First-principles data

compound; case; method; remark; result
pristine (100) facet of Cu; ordered monolayer of the alkyne C14H26 (R-C≡CH → RCC* + ½ H2, R = dodecyl), 5.26 × 10¹⁴ molecules/cm², 2 per cell; optB88-vdW on rev-vdW-DF2 geometries; not checked against measurements; ΔE_rxn per molecule (vs uncoated surface + gas, negative if favourable) -2.29 eV
clean anatase TiO2(101) surface; ordered monolayer of the thiol C12H10S (R-SH → RS* + H*, R = biphenyl-4-yl, H* on a surface anion), 3.45 × 10¹⁴ molecules/cm², 2 per cell; optB88-vdW on rev-vdW-DF2 geometries; "not checked against measurements; protons moved, so the layer isn't quite the equation's product"; ΔE_rxn per molecule (vs uncoated surface + gas, negative if favourable) -1.61 eV
pristine (0001) facet of Ru; ordered monolayer of the phosphonic acid C12H27O3P (R-PO(OH)2 → RPO3* + H2, R = dodecyl), 3.17 × 10¹⁴ molecules/cm², 1 per cell; rev-vdW-DF2; not checked against measurements; "ΔE_rxn per molecule (vs uncoated surface + gas, negative if favourable) -2.75 eV; area-normalised energy of reaction between the uncoated substrate and the vapour (negative when exothermic) -8.7 eV/nm²; WF of the uncoated surface 5.34 eV"
clean α-Al2O3(0001) surface; ordered monolayer of the phosphonic acid C18H39O3P (R-PO(OH)2 → RPO3H* + H*, R = octadecyl, H* on a surface anion), 5.11 × 10¹⁴ molecules/cm², 1 per cell; optB88-vdW on rev-vdW-DF2 geometries; "not checked against measurements; protons moved, so the layer isn't quite the equation's product; includes a rearrangement of the surface"; ΔE_rxn per molecule (vs uncoated surface + gas, negative if favourable) -5.56 eV
bare W(110); ordered monolayer of the thiol C10H5F17S (R-SH → RS* + ½ H2, R = 1H,1H,2H,2H-perfluorodecyl), 3.54 molecules per nm², 1 per cell; BEEF-vdW on rev-vdW-DF2 geometries; not checked against measurements; "ΔE_rxn per molecule (vs uncoated surface + gas, negative if favourable) -2.90 eV; WF of the uncoated surface 5.06 eV"
bare Mo(110); ordered monolayer of the phosphonic acid C11H23O3P (R-PO(OH)2 → RPO3H* + ½ H2, R = undec-10-enyl), 4.77 molecules per nm², 1 per cell; r2SCAN+rVV10 on rev-vdW-DF2 geometries; not checked against measurements; "ΔE_rxn per molecule (vs uncoated surface + gas, negative if favourable) -3.96 eV; WF of the uncoated surface 4.76 eV"
bare TiN(100); ordered monolayer of the phosphonic acid C4H11O3P (R-PO(OH)2 → RPO3H* + ½ H2, R = butyl), 3.2 molecules per nm², 2 per cell; optB88-vdW on rev-vdW-DF2 geometries; not checked against measurements; ΔE_rxn per molecule (vs uncoated surface + gas, negative if favourable) -3.63 eV
bare monoclinic HfO2(001); ordered monolayer of the carboxylic acid C9H18O2 (R-COOH → RCOO* + H*, R = octyl, H* on a surface anion), 2.53 molecules per nm², 2 per cell; optB88-vdW on rev-vdW-DF2 geometries; "not checked against measurements; includes a rearrangement of the surface"; ΔE_rxn per molecule (vs uncoated surface + gas, negative if favourable) -3.56 eV
OH-terminated α-cristobalite SiO2(101) (single silanols, 4.9 nm⁻²); ordered monolayer of the silanetriol C11H24O3Si (O-H* + R-Si(OH)3 → O-Si(OH)2R* + H2O, R = undec-10-enyl), 2.45 × 10¹⁴ molecules/cm², 1 per cell; r2SCAN+rVV10 on rev-vdW-DF2 geometries; "not checked against measurements; the silanes aren't cross-linked"; ΔE_rxn per molecule (vs uncoated surface + gas, negative if favourable) -1.55 eV
bare monoclinic WO3(001); ordered monolayer of the phosphonic acid C11H25O3P (R-PO(OH)2 → RPO3H* + H*, R = undecyl, H* on a surface anion), 3.69 molecules per nm², 2 per cell; r2SCAN+rVV10 on rev-vdW-DF2 geometries; "not checked against measurements; protons moved, so the layer isn't quite the equation's product"; ΔE_rxn per molecule (vs uncoated surface + gas, negative if favourable) -2.89 eV
bare (-111) surface of the monoclinic polymorph of ZrO2; ordered monolayer of the sulfonic acid C18H38O3S (R-SO3H → RSO3* + H*, R = octadecyl, H* on a surface anion), 2.25 × 10¹⁴ molecules/cm², 1 per cell; BEEF-vdW on rev-vdW-DF2 geometries; not checked against measurements; ΔE_rxn per molecule (vs uncoated surface + gas, negative if favourable) -3.68 eV
clean (111) facet of Cu2O; ordered monolayer of the thiol C2H6S (R-SH → RS* + H*, R = ethyl, H* on a surface anion), 3.23 × 10¹⁴ molecules/cm², 1 per cell; optB88-vdW on rev-vdW-DF2 geometries; "not checked against measurements; a non-stoichiometric surface may be more stable; includes a rearrangement of the surface"; ΔE_rxn per molecule (vs uncoated surface + gas, negative if favourable) -1.91 eV
pristine (0001) facet of Co; ordered monolayer of the alkyne C10H18 (R-C≡CH → RCC* + ½ H2, R = octyl), 3.81 × 10¹⁴ molecules/cm², 1 per cell; r2SCAN+rVV10 on rev-vdW-DF2 geometries; not checked against measurements; "ΔE_rxn per molecule (vs uncoated surface + gas, negative if favourable) -2.58 eV; WF of the uncoated surface 5.11 eV"
bare Ag(111); ordered monolayer of the thiol C4H10S (R-SH → RS* + ½ H2, R = butyl), 5.56 molecules per nm², 2 per cell; BEEF-vdW on rev-vdW-DF2 geometries; "not checked against measurements; without the metal adatoms that real thiolates bind"; ΔE_rxn per molecule (vs uncoated surface + gas, negative if favourable) -0.51 eV